niobium vanadium titanium oxide (NbVTi2O8) (C222) by DFT (r2SCAN) -> V/N 11.8 Å3/atom
nickel gold copper antimonide (Ni3AuCu2Sb2) (Amm2) by DFT (PBEsol) -> near-Fermi-level density of states (DOS, window half-width ≈ 0.2 eV) 0.548 states/eV per atom
α-niobium dioxide by DFT (PBEsol) -> computed energy gap 0.40 eV; vs measured: band gap = 0.88 eV
CaYB2S6 (R-3) by TM -> computed energy gap 0.00 eV
strontium lanthanum tin oxide (Sr2LaSnO) (P4/mmm) by hybrid DFT (HSE06) -> near-Fermi-level density of states (DOS, window half-width ≈ 0.2 eV) 0.425 states/eV per atom
indium gallium aluminum arsenide (InGa3Al3As7) (R3m) by DFT (r2SCAN) -> V/N 23.6 Å3/atom
Ca8Co (Fm-3m), +1.5% uniaxial strain along [110] by DFT (r2SCAN) (remark: doubtful) -> near-Fermi-level density of states (DOS, window half-width ≈ 0.2 eV) 0.757 states/eV per atom
indium iron gallium fluoride (InFeGaF6) (C2), parallel spin alignment by WC -> computed energy gap 0.15 eV
platinum difluoride (P42/mnm) by PET-OMat-S (machine-learned potential) (remark: doubtful: it relaxed to a cell whose proportions differ from the given one's by over 8%) -> V/N 14.7 Å3/atom
Fe (Fm-3m), +3.6% shear strain between [001] and [110] by PBEsol+DMFT -> largest local d moment surviving at long times in the paramagnet 0.597 μ_B, largest equal-time local magnetic moment of any d shell 1.908 μ_B, quasiparticle mass enhancement 1.873
cubic double perovskite strontium aluminum niobate, (111) biaxial strain, ε = +0.75% by HISS (remark: doubtful: the result may have an error that comes from the set-up or the analysis) -> effective mass of electrons 0.89 m_0
calcium cobalt nickel germanide (CaCoNiGe2) (I-4m2) by DFT (r2SCAN) -> C13 67.84 GPa, C33 151.1 GPa, C44 59.81 GPa, maximum atom-resolved spin moment 1.076 μ_B, μ_orb of the most magnetic element 0.047 μ_B, ν_VRH 0.252
RhBaO6I (P312), 10 GPa by TASK (remark: doubtful) -> hole effective mass mh* harmonically averaged over directions 4.325 m_0
thallium lead bromide (TlPbBr3) (Pnma) by DFT (r2SCAN) -> ΔEf -1.16 eV per atom
HfH2Se2 (C2/m) by HSE06+D3(BJ) -> computed energy gap 1.29 eV
Ag2SbGaSe4 (Ama2) by DFT (r2SCAN) (remark: doubtful: the gap is so narrow that the bands may be crossed or inverted) -> computed smallest valence-to-conduction band gap at the same k-point 0.642 eV
C9H5N (P-1), ε_biax = +3% in the (010) plane, all other strains zero by r²SCAN+D3(BJ) -> hole effective mass mh* harmonically averaged over directions 3.452 m_0, strain energy Es 2.695 meV per atom, mean biaxial stress (tension positive) 1.105 GPa
intermetallic Ir3Pt2Ni (C2/m) by DFT (r2SCAN) -> near-Fermi-level density of states (DOS, window half-width ≈ 0.2 eV) 1.265 states/eV per atom, VRH shear modulus G 145.7 GPa, VRH Young's modulus 378.5 GPa, ν_VRH 0.299, polycrystalline longitudinal sound velocity 5.010 km s⁻¹, transverse sound velocity vt of the polycrystalline aggregate 2.683 km s⁻¹
intermetallic TaRu2 (P6422) by rev-vdW-DF2 -> near-Fermi-level density of states (DOS, window half-width ≈ 0.2 eV) 1.220 states/eV per atom
intermetallic TiCoAgAl (I-4m2) by hybrid DFT (HSE06) -> V/N 14.3 Å3/atom
Cs2Cu2ZrTe4 (C222) by WC -> V/N 31.7 Å3/atom
Zn2Cd5S6Se (R3m) by DFT (r2SCAN) -> hole effective mass mh* harmonically averaged over directions 0.385 m_0
tantalum silicide (Ta8Si) (I4/mmm) by DFT (r2SCAN) (remark: doubtful: the cell is unstable against strain in DFT) -> C11 214.7 GPa, C12 237.1 GPa, C13 164.2 GPa, C33 278.2 GPa, C44 93.84 GPa
cerium gold silicide (CeAu6Si2) (P4/mmm) by DFT (r2SCAN) (remark: doubtful) -> near-Fermi-level density of states (DOS, window half-width ≈ 0.2 eV) 1.040 states/eV per atom
nickel ditelluride (P63/mmc) by DFT-LDA (remark: doubtful: it includes the strain energy of another functional's geometry) -> relative energy vs. the R-3m polymorph 74.52 meV per atom
scandium indium selenide (ScIn2Se4) (Imma) by SevenNet-l3i5 (machine-learned potential) -> bulk modulus K 44 GPa
hafnium platinum germanide (HfPt6Ge6) (P6/mmm) by DFT (r2SCAN) -> ΔEf -0.20 eV per atom
Hf4BP3 (Pm-3m), 4.5 GPa by LDA (VWN) -> computed energy gap 0.00 eV
calcium iridium sulfide (Ca5Ir3S12) (P-62m) by hybrid DFT (HSE06) -> V/N 20.2 Å3/atom
intermetallic Li8Hg (I4/mmm) by r²SCAN-L -> V/N 18.1 Å3/atom
manganese zinc fluoride (MnZnF4) (Pnc2) by hybrid DFT (HSE06) (remark: not the ground state) -> transverse sound velocity vt of the polycrystalline aggregate 2.616 km s⁻¹, elastic Debye temperature θD 379.1 K
tetragonal perovskite strontium stannate, ε_biax = +3% in the (001) plane, all other strains zero by DFT (r2SCAN) -> computed energy gap 1.80 eV; vs measured: SrSnO3 (Pnma): optical gap = 3.88 eV (298 K, direct allowed, undoped sample, UV-visible absorption)